DFT results

Task: estimate the HISS result for a (010)-oriented surface of IrBa₃O₆ (C2/m) (12.0 Å film) (remark: not the ground state).
Answer: conduction band minimum below the vacuum level 3.1 eV

Q: What does hybrid DFT (HSE06) give for Hf substituting for Cu in chalcopyrite CuGaTe2 (I-42d) (1 in 8)?
A: The theoretical maximum gap around the Fermi energy is 0.670 eV, the theoretical occupied-unoccupied gap is 0.000 eV, the net magnetic moment of the simulation cell (spin only) is 0.998 μ_B and the maximum local spin moment is 0.476 μ_B.
When undoped CuGaTe2 (chalcopyrite, I-42d) is measured, the band gap is 1.24 eV.

Task: estimate the DFT (PBEsol) result for the (101) surface of Sc5Si3 (I4/mcm) (4.8 Å film).
Answer: E_surf 1.5 J/m²

Task: estimate the DFT (PBEsol) result for a (100)-oriented surface of Ba₄SbBiO (I4mm) (7.8 Å film).
Answer: E_surf 0.6 J/m²

Q: What does DFT (r2SCAN) give for SnPtMg₂ (P4/mmm)?
A: The volume is 19 Å³ per atom.

Task: estimate the DFT (r2SCAN) result for a (110)-oriented surface of Rh₂MnZr (Fm3̄m) (8.9 Å film).
Answer: D(E) averaged from about 0.2 eV below to about 0.2 eV above E_F 0.444 states/eV per atom, spin polarization around the Fermi energy -15.78 % and maximum local spin moment 4.145 μ_B

Task: estimate the vdW-DF2 result for a neutral Al-on-Ag antisite in AgCu2Al2 (P4/mbm) (40-atom cell).
Answer: D(E) averaged from about 0.4 eV below to about 0.4 eV above E_F 0.295 states/eV per atom

Task: estimate the HSE12s result for AuCuGa2O4 (P-6m2).
Answer: theoretical maximum gap around the Fermi energy 1.764 eV and theoretical occupied-unoccupied gap 1.764 eV

Task: estimate the r2SCAN+D3(BJ) result for a boron-on-carbon substitution in CsC₂O₂ (C2/m) (1 in 16).
Answer: net magnetic moment of the simulation cell (spin only) 1 μ_B and maximum local spin moment 0.110 μ_B

Q: What does DFT (PBEsol) give for the (100) surface of CoIn2 (Fddd) (5.2 Å film)?
A: The workfunction is 4.3 eV.

Q: What does mBEEF give for the (11-20) surface of CdZn4S2Se3 (R3m) (4.0 Å film) (remark: doubtful: it includes the strain energy of another functional's geometry)?
A: The E_surf is 0.3 J/m².

Task: estimate the DFT (r2SCAN) result for InPdPtLa (R3m).
Answer: formation enthalpy -0.9 eV per atom

Q: What does SCAN+rVV10 give for a gallium-on-manganese substitution in Mn₂K₂RbF₇ (I4/mmm) (1 in 4) (remark: not the ground state; doubtful: the moment doesn't fit the electron count, so bands are partly filled on this k-mesh)?
A: The net magnetic moment of the simulation cell (spin only) is 15.88 μ_B and the maximum local spin moment is 4.611 μ_B.

Task: estimate the hybrid DFT (HSE06) result for the (0001) surface of MnFe3 (P63/mmc) (5.8 Å film).
Answer: theoretical band gap E_g 0.0 eV

Q: What does DFT (PBEsol) give for a (100)-oriented surface of SnAu₂BaSb (I4̄m2) (7.1 Å film)?
A: The theoretical band gap E_g is 0.0 eV.

Q: What does hybrid DFT (HSE06) give for a (10-10) film of Y3RhGa3Sn2 (about 12 Å thick (on the ordered crystal's own axes), with Ge for the outermost Sn)?
A: The theoretical band gap E_g is 0.0 eV.